In-Ga-O in the amorphous phase (In:Ga at. ratio 3:1), Ga atom (bonded to 4 O at 1.84 to 1.87 Å), pristine, quenched model 3 | HSE06 on r²SCAN geometries (remark: such values missed their lab check; a learned potential made the glass) | quadrupole interaction constant C_Q of the ⁷¹Ga nucleus: 11.6 MHz
gaseous tris(acetylacetonato)aluminium (Al(acac)3), Al atom (bonded to 6 O), free gas-phase molecule | PBEsol ΔSCF on r²SCAN+rVV10 geometries (remark: its lab check passed, but lacked some of these elements; its calibration, in a metal, may not carry over) | Al 2p3/2 core-electron binding energy (CEBE) relative to vacuum after calibration to a single measured line: 78.96 eV
gas-phase EI fragmentation CFI + e⁻ → [CI]⁺ + F + 2e⁻ | r²SCAN-D4//ωB97X-D3(BJ) | minimum energy thermochemically required for the reaction at 0 K: 13.68 eV
Pt diffusion in fcc Cu (bulk) | RPBE (remark: the same calculation in r2SCAN missed its lab check) | energy of Pt in the substitutional position above its ground-state configuration there: 0.00 eV | relative stability of the Pt_Cu–V_Cu pair (energy above the most stable Pt state there): 0.96 eV
hydroxylated m-ZrO2(-111) with 4.5 bridging OH/nm², reaction O-H* + HfCl4 → O-HfCl3* + HCl at a full inhibitor layer of aniline (bound by aniline + OH* → C6H6N* + H2O; 2.3 per nm²), cell footprint 1.33 nm² | r²SCAN+rVV10 (remark: an unconfirmed saddle) | Bader net atomic charge of the reacting H at the saddle point: 0.38 e | Bader net atomic charge of the reacting Hf at the saddle point: 2.55 e | Bader net atomic charge of the reacting Cl at the saddle point: -0.37 e
substitutional Bi on the Ga site in freestanding GaSe monolayer | r²SCAN+rVV10 (remark: not checked against measurements) | E_f^0 referenced to solid bismuth and solid gallium: 2.34 eV
gas-phase electron-impact dissociative ionization H2NCH2CH2NH2 + e⁻ → NH2CH2CH2NH⁺ (rearranged) + H + 2e⁻, parent molecule: ethylenediamine | PBE0-D3(BJ)//ωB97X-D3(BJ) | minimum energy thermochemically required for the reaction at 0 K: 9.12 eV
non-crystalline In–Ga–Zn oxide with [In]:[Ga]:[Zn] = 2:1:3, In atom (with a share of the trapped electrons; neighbours O at 2.12, 2.23, 2.29 and 2.51 Å; H at 2.33 Å; nearest metal In at 2.98 Å; 2.1 Å from the defect) at an O vacancy holding one H (charge -1; as H on metal; the missing O was bonded to 2 In and 1 Zn; nearest metals Zn at 1.8 Å, In at 2.1 Å, In at 2.3 Å, In at 3.3 Å and In at 3.4 Å) | HSE06 ΔSCF on r²SCAN geometries (remark: not checked against measurements; a learned potential made the glass; metals trap two of the electrons, and in HSE06 such forms are almost never as stable as charge +1; includes a lasting rearrangement of the glass; without the cell's charged background, about 0.2 eV higher per unit of positive charge) | core-electron binding energy shift ΔCEBE of In 3d from the In mean in the defect-free film: -0.12 eV
fluorine loss from adsorbed SiCl2F2 (SiCl2F2* → SiCl2F* + F*) on the Si/Ti-terminated C54-TiSi2(131) slab with bulk axes a < b < c | optB88-vdW//rev-vdW-DF2 (remark: not checked against measurements) | ΔE_rxn (species adsorbed separately): -1.96 eV
amorphous InGaZnO4 with a surface OH density of 6.9 nm⁻², C atom (in C10H14InO4; bonded to O and 2 C; one of 4 alike) of the adsorbed product of the step O-H* + In(acac)3 → O-In(acac)2* + Hacac, surface concentration Γ = 0.86 nm⁻² | r²SCAN on r²SCAN+rVV10 geometries (remark: one small patch, and a learned potential made the glass; the surface is metastable, as it has a lower form; the product may have lower forms) | Bader effective charge of carbon in the ground state: 0.79 e | full span of initial-state C 1s XPS shifts within the set of like atoms (highest − lowest): 0.11 eV
amorphous In-Ga-Zn oxide (In:Ga:Zn = 1:1:2), O atom (bonded to 1 In and 3 Zn; 3.55 Å from the defect) at interstitial H (charge +1; as a hydroxyl; nearest metals Zn at 2.4 Å, Zn at 2.6 Å, Zn at 2.9 Å, In at 2.9 Å and In at 3.4 Å) | HSE06 on r²SCAN geometries (remark: such values missed their lab check; a learned potential made the glass; the sign means little, as η is near 1) | ¹⁷O C_Q: -1.16 MHz
addition of H2O to [Ge(C2H3O2)(OH)4]⁻ with loss of H⁺ to form [Ge(C2H3O2)(OH)5]²⁻ in aqueous media, ligand, in any protonation state: acetate | PBE0-D3(BJ)/SMD//B3LYP-D4 with 12 explicit outer waters (remark: the same calculation in ωB97M-V/SMD missed its lab check; the method's mean absolute error on like measurements is 2.2 log units) | −log₁₀ K_a (T = 25 °C): 10.4
transition state of the gas-phase reaction HfCp2Cl2 + Si(O)(OSiH3)2 → Hf(OSi(OSiH3)2(cyclo[CHCHCHCHCH]))CpCl2, singlet path; second reactant: a molecular model of a silanone, which is an Si=O; surface modeled: silica | ωB97X-D3(BJ) | imaginary frequency magnitude: 85 cm^-1 | Hirshfeld charge of the first reactant fragment: 0.45 e
Al_Ru at the 35.4° Σ27 (1 -4 1)/(-11 -4 5) asymmetric GB in RuAl (CsCl structure), antisite coverage 7.06 atoms/nm², most stable arrangement identified | RPBE (remark: not checked against measurements; a lower structure may exist; may depend on the cell's size) | mean segregation energy per antisite atom (segregated state minus substitutional state in bulk RuAl): -0.79 eV
solid Co(C7H10N2)2(C8H5F3NO)2 (C7H10N2 has SMILES CN(C)c1ccncc1, C8H5F3NO has SMILES [O-]C(=Cc1ccccn1)C(F)(F)F), molecular solid, P-1, 1 f.u. per primitive cell | r²SCAN+rVV10//rev-vdW-DF2 (remark: the same calculation in rev-vdW-DF2 missed its lab check on differences between like compounds; melting and decomposition are ignored; a free molecule has an imaginary mode; a very soft mode may overstate the entropy and pressure) | log10 of the 25 °C saturation vapor pressure in Pa: -20.4 | log10 of the 275 °C saturation vapor pressure in Pa: -1.3 | log10 of the 325 °C saturation vapor pressure in Pa: 0.6 | log10 of the 375 °C saturation vapor pressure in Pa: 2.2 | sublimation temperature at 1 Torr vapor pressure: 645 K
the first transition state in the aqueous cleavage of the Ga-As bond of GaCl2(H2O)-AsH2 (a cluster model of GaAs) by H3PO4, 3 further explicit waters, etchant at 1 mol/L, a path on which the metal first binds the new group; at this point: Ga-O forms | B3LYP-D4/C-PCM | length of the Ga–As bond to the leaving group: 2.429 Å | imaginary frequency magnitude: 87 cm^-1 | interatomic distance r(Ga-O) for the developing bond: 2.394 Å | bond angle between the attacking and departing groups: 94 deg
Si(100)-(2×1), with one OH and one H on each dimer, and every OH on the same side of the row, C atom (in CH4O2S, which has no bond to the surface; bonded to 3 H and S) of reacted MeSO3H (split into CH4O2S (with no bond to the surface) and O (on Si)), coverage 0.85 per nm² | PBEsol ΔSCF on r²SCAN+rVV10 geometries (remark: not checked against measurements; other products may be lower) | C 1s core-level shift relative to C bonded to 3 H and S in gas-phase MeSO3H: -2.51 eV
aqueous conversion of [TiO(C4H2O4)(H2O)3] (distorted octahedral, singlet, ligand bound by 2 carboxyl O) to [TiO(C4H2O4)(H2O)2] (square pyramidal, singlet, ligand bound by 2 carboxyl O), balanced by liquid water; ligand, in any protonation state: maleate | PBE0-D3(BJ)/SMD//B3LYP-D4 with no outer waters (remark: not checked against measurements) | ΔG° at 25 °C: 3.4 kJ mol⁻¹
4H-SiC in P63mc, F on C's site next to interstitial O, 4H polytype, charge 0, spin 1/2, on the quasi-cubic site of C, about Cs symmetry, nucleus: Si with 4 C at 1.88 to 1.89 Å, 2.91 Å from the atom with the most spin, mean of 2 alike | hybrid DFT (HSE06) (remark: probably depends on the cell's size; the isotropic part lacks core polarization) | ²⁹Si A-tensor principal component of least magnitude: -15.4 MHz | ²⁹Si principal hyperfine coupling constant (intermediate in magnitude): -15.5 MHz | largest-magnitude principal value of the ²⁹Si hyperfine tensor: -16.1 MHz
wurtzite-structure AlN with 27.1% of its cation sites occupied by Sc, 0 GPa, Al35Sc13N48 quasirandom supercell, single configuration | r²SCAN+rVV10 | mean Bader charge on Al atoms: 2.49 e | mean Bader charge on Sc atoms: 1.88 e | mean Bader charge on N atoms: -2.33 e
gas-phase reaction ZrF4(NH2Me) → ZrF4 + MeNH2 | CCSD(T)//PBE0-D3(BJ) (remark: not checked against measurements) | BDE at 298 K: 108.4 kJ mol⁻¹
YIrSi in Pnma, r2SCAN structure, axes b < a < c | HSE06 + Boltzmann transport with a constant mean free path (remark: the same calculation in r2SCAN missed its lab check; the mean Hall coefficient's sign depends on the scattering that is assumed) | ordinary Hall effect (OHE) coefficient in a weak a-axis magnetic field at 295 K (negative for electrons): 2.71 ×10⁻¹⁰ m³/C | weak-field ordinary Hall coefficient at 295 K with the magnetic field along the b axis: -0.316 ×10⁻¹⁰ m³/C | ordinary Hall coefficient R_0 in the low-field limit (T = 295 K, H ∥ c, negative for electrons): -13.3 ×10⁻¹⁰ m³/C | direction-averaged ordinary low-field Hall coefficient R_H at 295 K (negative for electrons): -3.63 ×10⁻¹⁰ m³/C
CH2CH2CH2CH2CHCH ring adsorbed on the silicon-terminated (10-11) face of hexagonal MoSi2 | rev-vdW-DF2 (remark: this method missed its lab check) | energy of adsorption (negative = exothermic): -1.40 eV | ΔE_f [CH4(g)/H2(g) reference]: 3.83 eV
surface dissociation step NH3* + * → NH2* + H* on Al/Sc-terminated Al3Sc(111) | RPBE//rev-vdW-DF2 | activation energy from the adsorbed reactant: 1.39 eV | apparent activation barrier, referenced to the gas-phase reactant: 0.74 eV